Calculated properties

When the elementary step acac* + CH$_3$OH* -> Hacac* + CH$_3$O* on the Ru(0001) surface (Hacac: acetylacetone (enol), acac: acetylacetonate) is calculated with optB88-vdW//rev-vdW-DF2 (remark: not checked against measurements), the reaction energy (each species adsorbed separately) is -0.09 eV.

We ran rev-vdW-DF2 on the elementary step acac* + N$_2$H$_4$* -> Hacac* + NH$_2$NH* on the Ir(211) surface (Hacac: acetylacetone (enol), acac: acetylacetonate) (remark: not checked against measurements) and found that its reaction energy (each species adsorbed separately) is 0.07 eV.

We ran HSE06-D3(BJ)//r2SCAN+rVV10 on the reaction O-H* + Ru(cymene)(chd) → O-Ru(cymene)(chd·H)* (Ru(cymene)(chd) = (1,3-cyclohexadiene)(p-cymene)ruthenium) at a full inhibitor layer of acetic acid (bound by AcOH + OH* → C2H3O2* + H2O; 0.7 per nm²) on methylated amorphous SiO$_2$ with 2.8 Si-CH$_3$/nm² and 1.4 OH/nm² (model of SiOCH) (cell footprint 1.45 nm²) (remark: not checked against measurements; one patch of a glass that a learned potential made; the slab may have a lower form) and found that its reaction energy (from the separated reactants to the adsorbed products) is -0.20 eV.

When the reaction Al(CH3)3* + MoO2Cl2* → Al(CH3)3Cl* + MoO2Cl* on Mo(321) is calculated with rev-vdW-DF2 (remark: this method puts whole depositions too far uphill), the reaction energy (each species adsorbed separately) is 0.66 eV.

We ran rev-vdW-DF2 on the reaction SiH(CH3)2* → Si(CH3)2* + H* on Cu(111) (remark: not checked against measurements) and found that its reaction energy (each species adsorbed separately) is 0.13 eV.

When the reaction Ti(N(CH3)2)3(Cp)* → Ti(cyclo[CCHCHCHCH])(N(CH3)2)3* + H* on Al-terminated Al3Ti(110) is calculated with rev-vdW-DF2 (remark: this method puts whole depositions too far uphill), the reaction energy (each species adsorbed separately) is 0.02 eV.

We ran r2SCAN+rVV10//rev-vdW-DF2 on the reaction TaCl5* + AlCl2* → TaCl4* + AlCl3* on Al-terminated Al3Ta(110) (remark: this method puts whole depositions too far uphill; the program warned about an electronic state) and found that its reaction energy (each species adsorbed separately) is -1.42 eV.

When the detachment of one carbon atom from a C4* star to form CCC* and C* on Rh(111) (star-C4: three bare carbon atoms around a fourth) is calculated with r2SCAN+rVV10//rev-vdW-DF2 (remark: not checked against measurements; the slab's lower magnetic state isn't used), the reaction energy (each species adsorbed separately) is -0.89 eV.